r2SCAN predicts that an O atom (bonded to 2 In and 1 Ga; 3.35 Å from the defect) at an O vacancy holding one H (charge +1; as H on metal; the missing O was bonded to 1 In and 2 Ga; nearest metals Ga at 1.7 Å, In at 2.2 Å, Ga at 2.5 Å, Zn at 3.0 Å and Ga at 3.5 Å) in amorphous InGaZnO4 of low density (5.53 g/cm³) (remark: such values missed their lab check; a learned potential made the glass) has an electric quadrupole coupling constant C_Q of the O-17 nucleus of 4.51 MHz and an electric field gradient asymmetry parameter of 0.65.